DFT results

triclinic Ba₈SiGeBr₈ (P1̄) by r²SCAN → E_mix (ref. Ba₄SiBr₄ and Ba₄GeBr₄, both C2/m) -0.007 meV/atom